tetragonal (P42/nmc) HfO2 with Ba on 3.12% of the cation sites and Nb on 6.25% of the cation sites, stress-free, one quasi-random Hf29Nb2BaO64 cell; r²SCAN+rVV10 (remark: the tetragonal cell is distorted, and is tetragonal only on average); mean Born effective charge of Nb: 6.26 e; mean Born effective charge of Hf: 5.28 e; mean Born effective charge of Ba: 2.88 e; mean Born effective charge of O: -2.64 e
ZrO2, tetragonal, S.G. P42/nmc, cation sites 3.12% Ca and 6.25% Nb, cell and ions relaxed to zero stress, single Zr29Nb2CaO64 SQS cell; r²SCAN+rVV10; mean Born effective charge of Nb: 6.12 e; mean Born effective charge of Zr: 5.47 e; mean Born effective charge of Ca: 2.52 e; mean Born effective charge of O: -2.71 e
monoclinic (P21/c) ZrO2 with Nb on 6.25% of cation sites and N on 3.12% of anion sites, cell and ions relaxed to zero stress, single Zr30Nb2O62N2 SQS cell; r²SCAN+rVV10; mean Born effective charge of Nb: 6.02 e; mean Born effective charge of Zr: 5.34 e; mean Born effective charge of O: -2.67 e; mean Born effective charge of N: -3.25 e
polar orthorhombic (space group No. 29, Pca2_1) ZrO2 containing Nb on 12.5% of cation sites and compensating cation-site vacancies on 3.12% of cation sites, cell and ions relaxed to zero stress, single Zr27Nb4O64 SQS cell; r²SCAN+rVV10; mean Born effective charge of Nb: 6.17 e; mean Born effective charge of Zr: 5.41 e; mean Born effective charge of O: -2.67 e